Simulation summary

Ti diffusion along the Σ13 (31-40)[0001] symmetric tilt grain boundary in hcp Ru
functional: r²SCAN
remark: this method missed its lab check
E$_{segr}$ vs the solute in its ground-state site in bulk Ru (<0 = bound): -0.81 eV